{"compound": "Sc₂Fe₃Ir", "space_group": "#166", "system": "ferromagnetic alignment", "method": "LDA+SOC", "electronic DOS in a window of about ±0.2 eV centered on the Fermi energy [states/eV per atom]": 0.985, "largest atomic spin magnetic moment [μB]": 1.448, "largest orbital moment magnitude on any atom [μB]": 0.080}
{"compound": "NbMo", "space_group": "#65", "method": "PBEsol", "electronic DOS in a window of about ±0.2 eV centered on the Fermi energy [states/eV per atom]": 0.601, "average electron speed at the Fermi level [10⁵ m/s]": 7.851}